First-principles data

monoclinic ordered W₀.₅Mo₀.₅S₂ [Pm], free-standing 2D crystal, number of layers: 3 by revTPSS (remark: doubtful) -> electron affinity 4.26 eV
Hf4Co7Ge6 [Im-3m], Al substituting for Co (6-fold site), 1 in 14 by PBEsol -> density of states within about 0.4 eV of the Fermi level 0.547 states/eV per atom